Computed values

| compound | case | functional | remark | result |
|---|---|---|---|---|
| a-Si3N4 with 4.3 NH2/nm² and 4.3 NH/nm² | 1,3-diisopropylimidazol-2-ylidene adsorbed, 2.33 nm² of surface per supercell | transition-state theory on HSE06-D3(BJ)//r²SCAN+rVV10 | not checked against measurements; one patch of a glass that a learned potential made; the slab has a lower form | Arrhenius activation energy of molecular desorption (250 °C) 1.10 eV; log10 of the rate constant of molecular desorption in s⁻¹ (150 °C) 4.5; log10 of the rate constant of molecular desorption in s⁻¹ (250 °C) 7.0; log10 of the rate constant of molecular desorption in s⁻¹ (350 °C) 8.7; log10 of the rate constant of molecular desorption in s⁻¹ (450 °C) 9.9 |
| amorphous SiO2 with 4.1 OH/nm² | tetraisopropoxohafnium adsorbed on a full inhibitor layer of bis(dimethylamino)dimethylsilane (bound by SiMe2(NMe2)2 + H* → SiC4H12N* + C2H7N; 2.1 per nm²), 1.45 nm² of surface per supercell | transition-state theory on r²SCAN+rVV10 | not checked against measurements; one patch of a glass that a learned potential made; the slab has a lower form; with estimated vibrations | Arrhenius activation energy of molecular desorption (250 °C) 1.07 eV; log10 of the prefactor of molecular desorption in s⁻¹ (250 °C) 21.9; log10 of the rate constant of molecular desorption in s⁻¹ (150 °C) 9.1; log10 of the rate constant of molecular desorption in s⁻¹ (250 °C) 11.6 |
| bare W(110) surface | MoCl5 adsorbed on a full inhibitor layer of p-toluidine (bound by toluidine → C7H8N* + ½ H2; 2.0 per nm²), 1.48 nm² of surface per supercell | transition-state theory on rev-vdW-DF2//r²SCAN+rVV10 | not checked against measurements; each molecule is taken to wait as the bound ion; the adsorbed precursor is ionized, so this holds only at about one per cell; with estimated vibrations | Arrhenius activation energy of molecular desorption (400 °C) 2.38 eV; log10 of the rate constant of molecular desorption in s⁻¹ (250 °C) -6.1; log10 of the rate constant of molecular desorption in s⁻¹ (400 °C) -1.0; log10 of the rate constant of molecular desorption in s⁻¹ (550 °C) 2.3 |
| amorphous Al2O3 with 7.2 OH per nm² | Mo(CO)6 adsorbed on a full inhibitor layer of butylamine (bound by BuNH2 + OH* → C4H10N* + H2O; 3.6 per nm²), less one molecule per cell,, 1.11 nm² cell | transition-state theory on ωB97M-V//r²SCAN+rVV10 | not checked against measurements; one patch of a glass that a learned potential made; the slab has a lower form; with estimated vibrations | Arrhenius activation energy of molecular desorption (250 °C) 0.62 eV; log10 of the rate constant of molecular desorption in s⁻¹ (150 °C) 9.0; log10 of the rate constant of molecular desorption in s⁻¹ (250 °C) 10.4; log10 of the rate constant of molecular desorption in s⁻¹ (350 °C) 11.4 |